crystal, space group, system, theory, remark, thin-film resistivity at 295 K (5 nm thick) [μΩ cm], thin-film resistivity at 295 K (10 nm thick) [μΩ cm], thin-film resistivity at 295 K (20 nm thick) [μΩ cm]
tetragonal Mo5Si3, I4/mcm, "(110) top surface, current along [001], single crystal with fully diffuse surfaces", r2SCAN + a Boltzmann size-effect model, not checked against measurements; its bulk resistivity comes from a calculation that missed its lab check, 64.7, 56.1, 51.9